Calculated properties

We ran DLPNO-CCSD(T)/CBS//B3LYP-D4 plus ωB97M-V/SMD solvation with no outer waters on the aqueous complexation reaction [Al(H₂O)₆]³⁺ + C₉H₆NO⁻ = [Al(C₉H₆NO)(H₂O)₄]²⁺ + 2 H₂O (ligand, in any protonation state: 8-hydroxyquinolinate) (remark: the same calculation in ωB97M-V/SMD missed its lab check; the method's mean absolute error on like measurements is 9.5 log units) and found that its decadic logarithm of the complexation constant at 25 °C is 24.5.
We ran ωB97M-V/C-PCM//B3LYP-D4 with no outer waters on the aqueous equilibrium [Ce(H2O)8]³⁺ + H2NSO3⁻ ⇌ [Ce(H2NSO3)(H2O)8]²⁺ (ligand, in any protonation state: sulfamate) (remark: the same calculation in ωB97M-V/SMD missed its lab check) and found that its decadic logarithm of the complexation constant at 25 °C is 9.2.
We ran ωB97M-V/SMD//B3LYP-D4 with no outer waters on the reaction [Cr(CH₃N₅)(OH)(H₂O)₄]²⁺ + CH₂N₅⁻ ⇌ [Cr(CH₃N₅)₂(OH)₂(H₂O)₂]⁺ + H₂O in aqueous solution (ligand, in any protonation state: 5-aminotetrazolate) (remark: this method missed its lab check; the method's mean absolute error on like measurements is 9.3 log units) and found that its decadic logarithm of the complexation constant at 25 °C is 9.0 and its standard reaction Gibbs energy at 25 °C is -51.2 kJ/mol.
We ran PBE0-D3(BJ)/SMD//B3LYP-D4 with no outer waters on the reaction [Cr(H₃SiO₄)(H₂O)₅]²⁺ + H₃SiO₄⁻ ⇌ [Cr(H₃SiO₄)₂(H₂O)₄]⁺ + H₂O in aqueous solution (ligand, in any protonation state: silicate) (remark: the same calculation in ωB97M-V/SMD missed its lab check; the method's mean absolute error on like measurements is 10.0 log units) and found that its decadic logarithm of the complexation constant at 25 °C is 18.9.
We ran ωB97M-V/C-PCM//B3LYP-D4 with no outer waters on [Ga(H₂O)₆]³⁺(aq) + C₈H₄O₄²⁻(aq) ⇌ [Ga(C₈H₄O₄)(H₂O)₄]⁺(aq) + 2 H₂O (ligand, in any protonation state: phthalate) (remark: the same calculation in ωB97M-V/SMD missed its lab check) and found that its decadic logarithm of the complexation constant at 25 °C is 34.5.
We ran LC-ωPBE-D3(BJ)/SMD//B3LYP-D4 with no outer waters on the reaction [Fe(C₂H₇NO)(H₂O)₄]²⁺ + C₂H₇NO ⇌ [Fe(C₂H₇NO)₂(H₂O)₂]²⁺ + 2 H₂O in aqueous solution (ligand, in any protonation state: ethanolamine) (remark: the same calculation in ωB97M-V/SMD missed its lab check; the method's mean absolute error on like measurements is 10.4 log units) and found that its decadic logarithm of the complexation constant at 25 °C is 6.2.
We ran ωB97M-V/C-PCM//B3LYP-D4 with no outer waters on [Co(H₂O)₆]²⁺ + C₈H₄O₄²⁻ = [Co(C₈H₄O₄)(H₂O)₅] + H₂O (aqueous) (ligand, in any protonation state: phthalate) (remark: the same calculation in ωB97M-V/SMD missed its lab check) and found that its decadic logarithm of the complexation constant at 25 °C is 19.9.
We ran ωB97M-V/C-PCM//B3LYP-D4 with no outer waters on [Fe(C₆H₅N₃)(H₂O)₅]³⁺(aq) + C₆H₅N₃(aq) ⇌ [Fe(C₆H₅N₃)₂(H₂O)₄]³⁺(aq) + H₂O (ligand, in any protonation state: benzotriazole) (remark: the same calculation in ωB97M-V/SMD missed its lab check) and found that its decadic logarithm of the complexation constant at 25 °C is 4.5.
When the aqueous equilibrium [La(SO4)(H2O)8]⁺ + SO4²⁻ ⇌ [La(SO4)2(H2O)7]⁻ + H2O (ligand, in any protonation state: sulfate) is calculated with ωB97M-V/SMD//B3LYP-D4 with 12 explicit outer waters (remark: this method missed its lab check; the method's mean absolute error on like measurements is 2.5 log units), the decadic logarithm of the complexation constant at 25 °C is 2.0 and the standard reaction Gibbs energy at 25 °C is -11.5 kJ/mol.
When the aqueous equilibrium [Ce(H2O)8]³⁺ + C8H4O4²⁻ ⇌ [Ce(C8H4O4)(H2O)8]⁺ (ligand, in any protonation state: phthalate) is calculated with r2SCAN-D4/SMD//B3LYP-D4 with 12 explicit outer waters (remark: the same calculation in ωB97M-V/SMD missed its lab check; the method's mean absolute error on like measurements is 2.9 log units; Ce's f orbital was held fixed, which can move it by several kJ/mol), the decadic logarithm of the complexation constant at 25 °C is 7.6.
We ran r2SCAN-D4/SMD//B3LYP-D4 with no outer waters on the aqueous complexation reaction [Co(H₂O)₆]³⁺ + C₅H₇O₂⁻ = [Co(C₅H₇O₂)(H₂O)₄]²⁺ + 2 H₂O (ligand, in any protonation state: acetylacetonate) (remark: the same calculation in ωB97M-V/SMD missed its lab check; the method's mean absolute error on like measurements is 10.1 log units) and found that its decadic logarithm of the complexation constant at 25 °C is 33.6.
When the aqueous equilibrium [Rh(H2O)6]³⁺ + SO4²⁻ ⇌ [Rh(SO4)(H2O)5]⁺ + H2O (ligand, in any protonation state: sulfate) is calculated with r2SCAN-D4/SMD//B3LYP-D4 with no outer waters (remark: the same calculation in ωB97M-V/SMD missed its lab check; the method's mean absolute error on like measurements is 10.1 log units), the decadic logarithm of the complexation constant at 25 °C is 23.1.
When the aqueous equilibrium [Cu(H2O)6]²⁺ + C8H4O4²⁻ ⇌ [Cu(C8H4O4)(H2O)5] + H2O (ligand, in any protonation state: phthalate) is calculated with ωB97M-V/C-PCM//B3LYP-D4 with no outer waters (remark: the same calculation in ωB97M-V/SMD missed its lab check), the decadic logarithm of the complexation constant at 25 °C is 22.1.
When [Al(C₂H₄NO₂)(H₂O)₄]²⁺ + C₂H₄NO₂⁻ = [Al(C₂H₄NO₂)₂(H₂O)₂]⁺ + 2 H₂O (aqueous) (ligand, in any protonation state: glycinate) is calculated with ωB97M-V/SMD//B3LYP-D4 with 12 explicit outer waters (remark: this method missed its lab check; the method's mean absolute error on like measurements is 2.5 log units), the decadic logarithm of the complexation constant at 25 °C is 7.5 and the standard reaction Gibbs energy at 25 °C is -42.7 kJ/mol.
We ran ωB97M-V/C-PCM//B3LYP-D4 with no outer waters on the aqueous equilibrium [Ir(H2O)6]³⁺ + C5H7O2⁻ ⇌ [Ir(C5H7O2)(H2O)4]²⁺ + 2 H2O (ligand, in any protonation state: acetylacetonate) (remark: the same calculation in ωB97M-V/SMD missed its lab check) and found that its decadic logarithm of the complexation constant at 25 °C is 39.0.
When the formation of [Co(C₃H₂O₄)₂(H₂O)₂]⁻ from [Co(C₃H₂O₄)(H₂O)₄]⁺ and C₃H₂O₄²⁻ in aqueous solution with release of 2 H₂O (ligand, in any protonation state: malonate) is calculated with ωB97M-V/C-PCM//B3LYP-D4 with no outer waters (remark: the same calculation in ωB97M-V/SMD missed its lab check), the decadic logarithm of the complexation constant at 25 °C is 30.4.
We ran ωB97M-V/SMD//B3LYP-D4 with no outer waters on the aqueous equilibrium [Rh(H2O)6]³⁺ + NH3 ⇌ [Rh(NH3)(H2O)5]³⁺ + H2O (remark: this method missed its lab check; the method's mean absolute error on like measurements is 9.3 log units) and found that its decadic logarithm of the complexation constant at 25 °C is 14.2 and its standard reaction Gibbs energy at 25 °C is -81.3 kJ/mol.
When [Rh(H₂O)₆]³⁺(aq) + NO₃⁻(aq) ⇌ [Rh(NO₃)(H₂O)₅]²⁺(aq) + H₂O (ligand, in any protonation state: nitrate) is calculated with DLPNO-CCSD(T)/CBS//B3LYP-D4 plus ωB97M-V/SMD solvation with no outer waters (remark: the same calculation in ωB97M-V/SMD missed its lab check; the method's mean absolute error on like measurements is 9.5 log units), the decadic logarithm of the complexation constant at 25 °C is 9.0.
We ran PBE0-D3(BJ)/SMD//B3LYP-D4 with 12 explicit outer waters on the aqueous equilibrium [Ce(H2O)8]³⁺ + CH4N2O ⇌ [Ce(CH4N2O)(H2O)7]³⁺ + H2O (ligand, in any protonation state: urea) (remark: the same calculation in ωB97M-V/SMD missed its lab check; the method's mean absolute error on like measurements is 3.3 log units) and found that its decadic logarithm of the complexation constant at 25 °C is 2.0.
When the aqueous equilibrium [Pb(NH3)(H2O)5]²⁺ + NH3 ⇌ [Pb(NH3)2(H2O)3]²⁺ + 2 H2O is calculated with PBE0-D3(BJ)/SMD//B3LYP-D4 with 12 explicit outer waters (remark: the same calculation in ωB97M-V/SMD missed its lab check; the method's mean absolute error on like measurements is 3.3 log units), the decadic logarithm of the complexation constant at 25 °C is 3.5.
When the aqueous equilibrium [Rh(H2O)6]³⁺ + C2H2N3⁻ ⇌ [Rh(C2H3N3)(OH)(H2O)4]²⁺ + H2O (ligand, in any protonation state: 1,2,4-triazole) is calculated with ωB97M-V/SMD//B3LYP-D4 with no outer waters (remark: this method missed its lab check; the method's mean absolute error on like measurements is 9.3 log units), the decadic logarithm of the complexation constant at 25 °C is 27.8 and the standard reaction Gibbs energy at 25 °C is -158.6 kJ/mol.
When the aqueous equilibrium [Co(C5H7O2)(H2O)4]⁺ + C5H7O2⁻ ⇌ [Co(C5H7O2)2(H2O)2] + 2 H2O (ligand, in any protonation state: acetylacetonate) is calculated with r2SCAN-D4/SMD//B3LYP-D4 with no outer waters (remark: the same calculation in ωB97M-V/SMD missed its lab check; the method's mean absolute error on like measurements is 10.1 log units), the decadic logarithm of the complexation constant at 25 °C is 13.1.
When the aqueous equilibrium [Pt(SO4)(H2O)3] + SO4²⁻ ⇌ [Pt(SO4)2(H2O)2]²⁻ + H2O (ligand, in any protonation state: sulfate) is calculated with ωB97M-V/SMD//B3LYP-D4 with 12 explicit outer waters (remark: this method missed its lab check; the method's mean absolute error on like measurements is 2.5 log units), the decadic logarithm of the complexation constant at 25 °C is 1.7 and the standard reaction Gibbs energy at 25 °C is -10.0 kJ/mol.
We ran r2SCAN-D4/SMD//B3LYP-D4 with 12 explicit outer waters on the aqueous complexation reaction [V(H₂O)₆]³⁺ + SO₄²⁻ = [V(SO₄)(H₂O)₅]⁺ + H₂O (ligand, in any protonation state: sulfate) (remark: the same calculation in ωB97M-V/SMD missed its lab check; the method's mean absolute error on like measurements is 2.9 log units) and found that its decadic logarithm of the complexation constant at 25 °C is 6.9.
We ran ωB97M-V/C-PCM//B3LYP-D4 with no outer waters on the reaction of [Sn(C₃H₄N₂)(H₂O)₃]²⁺ with C₃H₄N₂ in water to give [Sn(C₃H₄N₂)₂(H₂O)₃]²⁺ (ligand, in any protonation state: pyrazole) (remark: the same calculation in ωB97M-V/SMD missed its lab check) and found that its decadic logarithm of the complexation constant at 25 °C is 3.5.
When the aqueous equilibrium [Cu(NO3)2(H2O)2]⁻ + NO3⁻ ⇌ [Cu(NO3)3]²⁻ + 2 H2O (ligand, in any protonation state: nitrate) is calculated with DLPNO-CCSD(T)/CBS//B3LYP-D4 plus ωB97M-V/SMD solvation with no outer waters (remark: the same calculation in ωB97M-V/SMD missed its lab check; the method's mean absolute error on like measurements is 9.5 log units), the decadic logarithm of the complexation constant at 25 °C is 1.5.
We ran LC-ωPBE-D3(BJ)/SMD//B3LYP-D4 with no outer waters on the aqueous equilibrium [Ru(C2H8N2)(H2O)4]²⁺ + C2H8N2 ⇌ [Ru(C2H8N2)2(H2O)2]²⁺ + 2 H2O (ligand, in any protonation state: ethylenediamine) (remark: the same calculation in ωB97M-V/SMD missed its lab check; the method's mean absolute error on like measurements is 10.4 log units) and found that its decadic logarithm of the complexation constant at 25 °C is 21.8.
When the reaction [Pd(C₂H₈N₂)(H₂O)₂]²⁺ + C₂H₈N₂ ⇌ [Pd(C₂H₈N₂)₂]²⁺ + 2 H₂O in aqueous solution (ligand, in any protonation state: ethylenediamine) is calculated with r2SCAN-D4/SMD//B3LYP-D4 with no outer waters (remark: the same calculation in ωB97M-V/SMD missed its lab check; the method's mean absolute error on like measurements is 10.1 log units), the decadic logarithm of the complexation constant at 25 °C is 25.7.
When the aqueous equilibrium [In(C2H3O2)2(H2O)4]⁺ + C2H3O2⁻ ⇌ [In(C2H3O2)3(H2O)3] + H2O (ligand, in any protonation state: acetate) is calculated with PBE0-D3(BJ)/SMD//B3LYP-D4 with 12 explicit outer waters (remark: the same calculation in ωB97M-V/SMD missed its lab check; the method's mean absolute error on like measurements is 3.3 log units), the decadic logarithm of the complexation constant at 25 °C is 3.5.
When the aqueous equilibrium [Mn(H2O)6]³⁺ + C6H5O7³⁻ ⇌ [Mn(C6H5O7)(H2O)3] + 3 H2O (ligand, in any protonation state: citrate) is calculated with ωB97M-V/SMD//B3LYP-D4 with 12 explicit outer waters (remark: this method missed its lab check; the method's mean absolute error on like measurements is 2.5 log units), the decadic logarithm of the complexation constant at 25 °C is 22.2 and the standard reaction Gibbs energy at 25 °C is -126.5 kJ/mol.
When the aqueous equilibrium [Ru(C2H4NO2)(H2O)4]⁺ + C2H4NO2⁻ ⇌ [Ru(C2H4NO2)2(H2O)2] + 2 H2O (ligand, in any protonation state: glycinate) is calculated with ωB97M-V/C-PCM//B3LYP-D4 with no outer waters (remark: the same calculation in ωB97M-V/SMD missed its lab check), the decadic logarithm of the complexation constant at 25 °C is 19.1.
We ran r2SCAN-D4/SMD//B3LYP-D4 with 12 explicit outer waters on the aqueous complexation reaction [Ce(H₂O)₈]³⁺ + H₂P₂O₇²⁻ = [Ce(H₂P₂O₇)(H₂O)₇]⁺ + H₂O (ligand, in any protonation state: pyrophosphate) (remark: the same calculation in ωB97M-V/SMD missed its lab check; the method's mean absolute error on like measurements is 2.9 log units; Ce's f orbital was held fixed, which can move it by several kJ/mol) and found that its decadic logarithm of the complexation constant at 25 °C is 3.8.